Compound	Symmetry	Case	Method	Computed electronic band gap [eV]
trigonal HfTaSi2C4 (11-20) surface	P3m1	4.9 Å thick	r²SCAN	0.00